With TPSS, we obtain for the point defect C$_\text{N}$ (next to 2 Hf and 4 Zr) in ordered Hf$_{0.75}$Zr$_{0.25}$N [P4/mmm, tetragonal] (1 out of 16) (remark: doubtful: it includes the strain energy of another functional's geometry) a substitutional energy of 1.2 eV.